Pd2Zr3Ti in P4mm by HSE → calculated band gap 0.00 eV
InVSbF6 in P3, (0001) biaxial strain, ε = +1% by DFT-LDA → magnetic moment 0.33 μB per atom